When Sb4TeS2 (space group R-3m) is calculated with Meep, on r2SCAN+D4, the WGP extinction ratio at 248 nm is 20.4 dB and the WGP transmittance at 248 nm is 48 %.
When PdAsS (space group P2$_{1}$3, no. 198) is calculated with Meep, on r2SCAN, the WGP extinction ratio at 248 nm is 21.8 dB and the WGP transmittance at 248 nm is 43 %.
When Gd$_{2}$MgNi$_{2}$ (space group P4/mbm, no. 127) is calculated with Meep, on r2SCAN, the WGP extinction ratio at 248 nm is 16.8 dB and the WGP transmittance at 248 nm is 42 %.
When Fe$_{2}$CrAl (space group Fm-3m, no. 225) is calculated with Meep, on r2SCAN, the WGP extinction ratio at 248 nm is 24.1 dB and the WGP transmittance at 248 nm is 46 %.
When ordered HgTe$_{0.75}$Se$_{0.25}$ (space group Pmn2$_{1}$, no. 31) is calculated with Meep, on r2SCAN+rVV10, the WGP extinction ratio at 248 nm is 19.1 dB and the WGP transmittance at 248 nm is 51 %.
When NiVTe$_{2}$ (space group Pmna, no. 53) is calculated with Meep, on r2SCAN, the WGP extinction ratio at 248 nm is 29.3 dB and the WGP transmittance at 248 nm is 44 %.
When Sc2IrGa8 (space group P4/mmm) is calculated with Meep, on r2SCAN+rVV10, the WGP extinction ratio at 248 nm is 27.7 dB and the WGP transmittance at 248 nm is 52 %.
When alpha-TiO (space group C2/m) (gap: HSE06, wavelength: 248, period: 100, width: 30, height: 150) is calculated with Meep, on r2SCAN, the WGP extinction ratio at 248 nm is 15.4 dB and the WGP transmittance at 248 nm is 50 %.
We ran Meep, on r2SCAN+rVV10 on CoSbTe (space group P2/m) and found that its WGP extinction ratio at 248 nm is 25.5 dB and its WGP transmittance at 248 nm is 50 %.
We ran Meep, on r2SCAN+rVV10 with the gap of HSE06 on Ag$_{2}$HgSe$_{2}$ (space group P2$_{1}$/c, no. 14) and found that its WGP extinction ratio at 248 nm is 33.9 dB and its WGP transmittance at 248 nm is 44 %.
We ran Meep, on r2SCAN on PuNi2Ge2 (space group P4/nmm) and found that its WGP extinction ratio at 248 nm is 32.8 dB and its WGP transmittance at 248 nm is 45 %.
When Cs$_{3}$Tl$_{7}$Bi$_{4}$ (space group C2/m, no. 12) is calculated with Meep, on r2SCAN+rVV10, the WGP extinction ratio at 248 nm is 14.7 dB and the WGP transmittance at 248 nm is 41 %.
When rocksalt ScP (space group Fm-3m, no. 225) is calculated with Meep, on r2SCAN, the WGP extinction ratio at 248 nm is 31.8 dB and the WGP transmittance at 248 nm is 45 %.
We ran Meep, on r2SCAN+U with the gap of HSE06 on Na$_{2}$CuFeO$_{4}$ (space group P2/m, no. 10) and found that its WGP extinction ratio at 248 nm is 10.2 dB and its WGP transmittance at 248 nm is 57 %.
We ran Meep, on r2SCAN with the gap of HSE06 on MnZrO$_{3}$ (space group R3c, no. 161) and found that its WGP extinction ratio at 248 nm is 8.7 dB and its WGP transmittance at 248 nm is 72 %.
When Ag6BiF12 (space group R-3) is calculated with Meep, on r2SCAN, the WGP extinction ratio at 248 nm is 3.8 dB and the WGP transmittance at 248 nm is 73 %.
When Cu2CoO4 (space group C2/m) is calculated with Meep, on r2SCAN+U with the gap of HSE06, the WGP extinction ratio at 248 nm is 9.1 dB and the WGP transmittance at 248 nm is 42 %.
When Cu$_{2}$MnTe$_{3}$ (space group P2$_{1}$/m, no. 11) is calculated with Meep, on r2SCAN, the WGP extinction ratio at 248 nm is 35.8 dB and the WGP transmittance at 248 nm is 44 %.
When TiV$_{3}$ (space group P4/nmm, no. 129) (gap: HSE06, wavelength: 248, period: 100, width: 30, height: 150) is calculated with Meep, on PBEsol, the WGP extinction ratio at 248 nm is 25.4 dB and the WGP transmittance at 248 nm is 65 %.
We ran Meep, on r2SCAN with the gap of HSE06 on BaLa$_{2}$MnS$_{5}$ (space group I4/mcm, no. 140) and found that its WGP extinction ratio at 248 nm is 35.1 dB and its WGP transmittance at 248 nm is 43 %.
We ran Meep, on r2SCAN on La$_{2}$Cu$_{2}$Tl (space group P4/mbm, no. 127) and found that its WGP extinction ratio at 248 nm is 20.4 dB and its WGP transmittance at 248 nm is 46 %.
When AuCu3-type YIn$_{3}$ is calculated with Meep, on r2SCAN, the WGP extinction ratio at 248 nm is 23.6 dB and the WGP transmittance at 248 nm is 51 %.
When Hf6CN5 (space group C2/m) is calculated with Meep, on r2SCAN, the WGP extinction ratio at 248 nm is 19.1 dB and the WGP transmittance at 248 nm is 55 %.
When MgMnF$_{6}$ (space group R-3, no. 148) (gap: G0W0, wavelength: 248, period: 100, width: 30, height: 150) is calculated with Meep, on r2SCAN+U with the gap of VASP's G₀W₀@r2SCAN, the WGP extinction ratio at 248 nm is 0.0 dB and the WGP transmittance at 248 nm is 99 %.
We ran Meep, on r2SCAN+U with the gap of HSE06 on alpha-MnMoO4-type CrVO$_{4}$ and found that its WGP extinction ratio at 248 nm is 21.3 dB and its WGP transmittance at 248 nm is 51 %.
We ran Meep, on r2SCAN on SrCdBi2 (space group I4/mmm) and found that its WGP extinction ratio at 248 nm is 21.7 dB and its WGP transmittance at 248 nm is 50 %.
We ran Meep, on r2SCAN+U on NdCu3Fe4O12 (space group Im-3) (gap: own, wavelength: 248, period: 100, width: 30, height: 150) and found that its WGP extinction ratio at 248 nm is 12.9 dB and its WGP transmittance at 248 nm is 37 %.
When Cs$_{2}$V$_{5}$O$_{13}$ (space group I4mm, no. 107) is calculated with Meep, on r2SCAN with the gap of HSE06, the WGP extinction ratio at 248 nm is 6.3 dB and the WGP transmittance at 248 nm is 80 %.
We ran Meep, on r2SCAN on TiPtSi (space group Pnma, no. 62) and found that its WGP extinction ratio at 248 nm is 36.0 dB and its WGP transmittance at 248 nm is 44 %.
We ran Meep, on r2SCAN on LuCu$_{4}$Al$_{8}$ (space group I4/mmm, no. 139) and found that its WGP extinction ratio at 248 nm is 22.6 dB and its WGP transmittance at 248 nm is 53 %.
When HfZr5C5 (space group C2/m) (gap: HSE06, wavelength: 248, period: 100, width: 30, height: 150) is calculated with an index that was given by hand (remark: with an index that was given by hand), the WGP extinction ratio at 248 nm is 39.6 dB, the WGP transmittance at 248 nm is 42 %, the thin-film refractive index (n) at λ = 248 nm is 2.59 and the extinction coefficient k of the film at 248 nm is 1.93.
When NaCu$_{4}$As$_{2}$ (space group R-3m, no. 166) is calculated with Meep, on r2SCAN+rVV10, the WGP extinction ratio at 248 nm is 26.6 dB and the WGP transmittance at 248 nm is 44 %.